Zn diffusion along the Σ5 (210)[001] symmetric tilt grain boundary in fcc Rh by RPBE (remark: the same calculation in r2SCAN missed its lab check) → relative stability of substitutional Zn (energy above the lowest-energy Zn state there) 0.00 eV, ΔE(Zn_Rh–V_Rh) vs. the lowest-energy Zn configuration there 0.91 eV, relative stability of the Zn interstitial/interstitialcy (energy above the lowest-energy Zn state there) 0.55 eV